Compound & Space group & Theory & Theoretical smallest direct gap [eV] & Theoretical fundamental gap including spin–orbit effects [eV] \\
\hline
Ge1 Te5 Zn3 & P1, triclinic & HSE06 hybrid DFT & 1.49 & 1.09 \\
Be4 Cs1 P3 & P4/mmm, tetragonal & HSE06 hybrid DFT & 1.55 & 1.42 \\